DFT results

When tetragonal Co3Bi (space group #129) is calculated with r2SCAN+rVV10 (remark: the magnetic order is undecided), the net spin moment is 1.29 μB/atom.
We ran r2SCAN+rVV10 on Ca38Mn7Bi15N15 (space group C2/m) and found that its D_calc is 5.35 g cm⁻³, its energy relative to competing phases is 28 meV atom⁻¹ and its cohesive energy (E_coh) is 4.02 eV/atom.